| Compound | System | Functional | Remark | Result |
|---|---|---|---|---|
| fluorinated m-HfO<sub>2</sub>(-111) slab with 18.3 F atoms per nm² of surface | F atom (bonded to W, and to Hf of the surface) of intact adsorbed WF6, coverage 0.76 per nm² | PBEsol ΔSCF on r2SCAN+rVV10 geometries | not checked against measurements; the surface is metastable, as it has a lower form; a bond of the surface opens | core-level F 1s binding-energy shift (relative to F bonded to W in gaseous WF6) -0.08 eV |
| amorphous Al2O3 with 7.2 OH per nm² | F atom (in HF, which has no bond to the surface; bonded to H; donating an H bond to O) of reacted SF4 (split into F2OS (with O from the slab, with no bond to the surface), HF (with H from the slab, with no bond to the surface) and F (on Al)), coverage 0.90 per nm² | r2SCAN ΔSCF on r2SCAN+rVV10 geometries | not checked against measurements; one small patch, and a learned potential made the glass; the surface is metastable, as it has a lower form; other products may be lower | core-level F 1s binding-energy shift (relative to F bonded to S in gaseous SF4, a mean over 4 such atoms) -3.24 eV; initial-state part of the F 1s shift (relative to F bonded to S in gaseous SF4, a mean over 4 such atoms) -2.88 eV; final-state (screening) part of the F 1s shift (relative to F bonded to S in gaseous SF4, a mean over 4 such atoms) -0.36 eV |
| Si(100)-(2×1) with the dangling bond of every dimer atom saturated by one H | F atom (bonded to Si of the surface; one of 2 alike) of reacted SF4 (split into F2S (on Si) and 2 × F (on Si)), coverage 0.85 per nm² | PBEsol ΔSCF on r2SCAN+rVV10 geometries | not checked against measurements; other products may be lower | core-level F 1s binding-energy shift (relative to F bonded to S in gaseous SF4, a mean over 4 such atoms) -3.70 eV |
| hydroxylated monoclinic ZrO2(-111), with 4.5 bridging OH per nm² | F atom (in ClF; bonded to Cl) of reacted ClF3 (split into ClF (on O) and 2 × F (on Zr)), coverage 0.75 per nm² | PBEsol ΔSCF on r2SCAN+rVV10 geometries | not checked against measurements; other products may be lower | core-level F 1s binding-energy shift (relative to F bonded to Cl in gaseous ClF3, a mean over 3 such atoms) -4.97 eV |